MACE-MPA-0 (machine-learned potential) run on K4NaCl5 (I4/m) finished: volume = 31 Å³ per atom
PBEsol run on InCuO2 (P3m1, No. 156), (11-20) surface plane, 3.4 Å thick film finished: calculated smallest direct gap = 0.987 eV
PW91 run on CaCl2 (Fm-3m, No. 225), (111) surface plane, 7.6 Å thick film finished: electron affinity = 2.3 eV
PBEsol run on Al3Na7O8 (P-1, No. 2), neutral aluminum vacancy (site 3 of 3), supercell of 36 atoms finished: net spin moment of the cell = 3 μB, largest spin moment on one atom = 0.801 μB
rVV10 run on TaHfS2Te2 (P2/m, No. 10), two-dimensional (2D) nanosheet, 1-layer-thick film finished: density of states within about 0.2 eV of the Fermi level = 0.541 states/eV per atom
PBEsol run on Ni2Pt, (110)-cut slab, film thickness ~8 Å, {100}-oriented with respect to the parent cubic axes, Pd in place of the outermost Pt finished: work function = 5.0 eV
PBEsol run on Zn4SnSiO8 (F-43m) finished: energy of formation = -1.7 eV per atom
PBEsol run on WN (P63mc), (10-10) surface, 5.0 Å film finished: work function = 5.0 eV [experiment: WN (phase not stated): work function = 5 eV (capacitor top electrode material)]
r²SCAN+D4 run on BiAgPCl (R3m, No. 160) (remark: doubtful) finished: mean electron mass = 0.28 electron masses
PBEsol run on In7P5As2 (Cm, No. 8), neutral phosphorus on the arsenic site, supercell of 28 atoms finished: mean outward shift of the defect site's first shell of neighbours = -0.064 Å, largest shift of a host atom = 0.078 Å
LDA run on TiHf3Ca2Ba2O12 (P-4, No. 81) finished: density = 7.343 g/cm³, mean distance to the nearest neighbour = 2.118 Å, lattice constant a = 5.602 Å, lattice constant c = 8.144 Å, mean distance from Ti to its 6 nearest neighbours = 1.969 Å, mean distance from Hf to its 6 nearest neighbours = 2.055 Å
PBE run on GaB3P4 (P-43m, No. 215) finished: bulk modulus = 131 GPa
PBEsol run on AlGa4As5 (I-4, No. 82) finished: lattice constant a = 8.995 Å, lattice constant c = 5.689 Å
PBE run on MgS, (001)-cut slab, t ≈ 10 Å, outermost Mg atoms replaced with Cd finished: calculated smallest direct gap = 1.922 eV
r2SCAN run on Mg2ZnO3 (P21/m) finished: volume = 9 Å³ per atom
PBE+D3(BJ) run on InS (C2/m, No. 12), two-dimensional (2D) nanosheet, 3 monolayers finished: mean distance to the nearest neighbour = 2.554 Å, height between the outermost atoms = 11.53 Å, mean spacing of the layers = 4.258 Å